Computed values

monoclinic CdHg11S12 (Pm, monoclinic) | HSE06 (remark: doubtful: it includes the strain energy of another functional's geometry) | mixing energy relative to CdS and HgS in the R3m structure: 0.091 meV atom⁻¹